| formula | space group | case | theory | remark | result |
|---|---|---|---|---|---|
| Ag3ZnF6 | P21/c | - | r2SCAN+rVV10 | - | bulk modulus 78 GPa |
| Y3Ni6Ge2 | #229 | - | DFT-r2SCAN | - | magnetic moment 0.0 μB per atom |
| chalcopyrite silver indium telluride | - | - | G0W0 from r2SCAN | - | offset of the lowest direct bandgap above the fundamental bandgap in one-shot GW before excitonic corrections 0.00 eV |
| Ba3Ho2O6 | I4/mmm | Mo on Ho's site | the study of a defect in HSE06 (with r2SCAN's lattice and size correction) | 4f levels left out | depth of the defect donor level from the conduction band edge (HSE06 hybrid functional) 0.91 eV; HSE06 defect acceptor level above the VBM 3.08 eV; HSE06 depth of the defect's deepest level from the nearer band edge 1.70 eV |